DFT results

NbSi$_2$ (P6$_2$22), C40 structure, (0001)[01$\bar{1}$0] shear, all other stress components relaxed; r²SCAN; length of the most stretched Si–Si bond at 0% shear strain: 2.557 Å; length of the most stretched Si–Si bond at 1.4% shear strain: 2.563 Å; length of the most stretched Si–Si bond at 3.5% shear strain: 2.574 Å; length of the most stretched Si–Si bond at 7% shear strain: 2.596 Å; length of the most stretched Si–Si bond at 10.5% shear strain: 2.625 Å; length of the most stretched Si–Si bond at 14% shear strain: 2.661 Å